1. orthorhombic palladium monosilicide(010), 3.4 Å slab: r²SCAN density of states within about 0.2 eV of the Fermi energy 0.427 states/eV per atom
2. CuAl4 (Immm): PBEsol density of states within about 0.2 eV of the Fermi energy 0.401 states/eV per atom
3. ScCd3 (P63/mmc), (0001) surface, 9.8 Å film: PBEsol (remark: doubtful) density of states within about 0.2 eV of the Fermi energy 0.693 states/eV per atom
4. ScTaB2 (Pmn21), (110) surface, 8.4 Å film: rev-vdW-DF2 density of states within about 0.2 eV of the Fermi energy 0.524 states/eV per atom
5. Co3Ge2(11-20) (P-6m2), 5.8 Å slab: PBEsol density of states within about 0.2 eV of the Fermi energy 1.109 states/eV per atom, spin polarization near EF -49.18 %, maximum atom-resolved spin moment 1.074 μ_B
6. tantalum disilicide, (001) surface slab, ca. 9 Å thick, outermost tantalum exchanged for hafnium: LDA (VWN) density of states within about 0.2 eV of the Fermi energy 0.549 states/eV per atom
7. ordered NiSe0.5S0.5 (P-6m2): PBEsol density of states within about 0.2 eV of the Fermi energy 0.660 states/eV per atom, average band velocity magnitude at EF 3.636 10⁵ m/s
8. LaCu2Sn2(100) (P4/nmm), 6.8 Å slab: r²SCAN (remark: doubtful) density of states within about 0.2 eV of the Fermi energy 0.482 states/eV per atom
9. Na2CdPb(110) (F-43m), 5.3 Å slab: PBE density of states within about 0.2 eV of the Fermi energy 0.230 states/eV per atom
10. AuCu3Sn4(010) (C2/m), 8.5 Å slab: LDA density of states within about 0.2 eV of the Fermi energy 0.456 states/eV per atom
11. MoRuNi (C2/m): WC density of states within about 0.2 eV of the Fermi energy 1.066 states/eV per atom
12. NbWS4 (Cm): optB86b-vdW density of states within about 0.2 eV of the Fermi energy 0.455 states/eV per atom
13. TaMoC2(100) (Imm2), 7.4 Å slab: vdW-DF2 density of states within about 0.2 eV of the Fermi energy 0.710 states/eV per atom
14. Ni3Cd2Sn2 (C2/m): LDA density of states within about 0.2 eV of the Fermi energy 0.554 states/eV per atom
15. face-centered cubic lanthanum metal: r²SCAN+rVV10 density of states within about 0.2 eV of the Fermi energy 1.812 states/eV per atom, average band velocity magnitude at EF 4.142 10⁵ m/s
16. indium monoantimonide(010) (Pmmn), 9.1 Å slab: PBE density of states within about 0.2 eV of the Fermi energy 0.712 states/eV per atom
17. 2H-metallic silver: vdW-DF-C09 density of states within about 0.2 eV of the Fermi energy 0.280 states/eV per atom, average band velocity magnitude at EF 13.48 10⁵ m/s
18. PtCu2Al2, (001) surface slab, approximately 13 Å in thickness, {110}-oriented in the parent tetragonal frame, cobalt in place of the outermost copper: PBE+rVV10L density of states within about 0.2 eV of the Fermi energy 0.647 states/eV per atom, spin polarization near EF -51.27 %, maximum atom-resolved spin moment 0.942 μ_B
19. palladium(001) (Fd-3m), 6.6 Å slab: r²SCAN density of states within about 0.2 eV of the Fermi energy 1.501 states/eV per atom
20. CrMnAs2(010) (Pmc21), 12.2 Å slab: PBEsol density of states within about 0.2 eV of the Fermi energy 0.701 states/eV per atom, spin polarization near EF -0.52 %
21. MoGeSi(001) (Cmcm), 11.6 Å slab: r²SCAN density of states within about 0.2 eV of the Fermi energy 0.488 states/eV per atom
22. Li2CuGe(110) (F-43m), 6.4 Å slab: PBE density of states within about 0.2 eV of the Fermi energy 0.413 states/eV per atom
23. NiCuAl(010) (Imm2), 6.6 Å slab: AM05 density of states within about 0.2 eV of the Fermi energy 0.538 states/eV per atom
24. Nb2Mo3 (C2/m), (100) surface, 13.0 Å film: rev-vdW-DF2 density of states within about 0.2 eV of the Fermi energy 0.733 states/eV per atom